Simulation summary

According to HSE06 ΔSCF on r2SCAN+rVV10 geometries, a Hf atom (in C9H17HfN2O3; bonded to 2 N and 3 C, and to 2 O of the surface) of the adsorbed product of the step O-Hf(C5H5)(NMe2)2* + O3 → O-Hf(NMe2)2(C5H5O3)* (earlier: HfCp(NMe2)3 binds at O-H and loses NMe2 as HNMe2) on hydroxylated monoclinic HfO2(-111), with 2.3 terminal OH and 2.3 bridging OH per nm² (coverage 0.76 per nm²) (remark: its lab check passed, but had no case like this; the product may have lower forms; less sure for a transition metal in a compound) has an EB(Hf 4f7/2) − EB(substrate Hf 4f7/2) of -0.56 eV.
According to r2SCAN ΔSCF on r2SCAN+rVV10 geometries, a Hf atom (in HfI3; bonded to 3 I, and to O of the surface) of reacted HfI4 (split into HfI3 (on O) and I (on Si)) on amorphous SiO2 surface at a coverage of 4.1 Si-CH3 groups per nm² (coverage 0.69 × 10¹⁴ cm⁻²) (remark: not checked against measurements; one small patch, and a learned potential made the glass; other products may be lower; less sure for a transition metal in a compound) has an EB(Hf 4f7/2) − EB(Hf 4f7/2 of Hf bonded to 4 I in gas-phase HfI4) of -1.17 eV, a Hf 4f7/2 binding-energy shift excluding final-state relaxation, relative to Hf coordinated to 4 I in gaseous HfI4 of -0.83 eV and a final-state contribution to the Hf 4f7/2 core-level shift relative to Hf bonded to 4 I in gas-phase HfI4 of -0.34 eV.